## hydroxyl-covered monoclinic HfO2(001) with a bridging OH density of 7.6 × 10¹⁴ cm⁻², Cl atom (bonded to B, and to Hf of the surface) of intact adsorbed BCl3, surface concentration Γ = 0.95 nm⁻²
PBEsol ΔSCF on r²SCAN+rVV10 geometries results
remark: its lab check passed, but had no case like this
core-level Cl 2p3/2 binding energy (from the vacuum level of the adsorbate-free surface, calibrated to one measured line): 204.38 eV

## clean surface of Al2O3 in the amorphous phase, Cl atom (bonded to Al of the surface) of reacted BCl3 (split into BCl2 (on Al and O) and Cl (on Al)), surface concentration Γ = 0.90 nm⁻²
PBEsol ΔSCF on r²SCAN+rVV10 geometries results
remark: its lab check passed, but had no case like this; one small patch, and a learned potential made the glass; other products may be lower
core-level Cl 2p3/2 binding energy (from the vacuum level of the adsorbate-free surface, calibrated to one measured line): 204.33 eV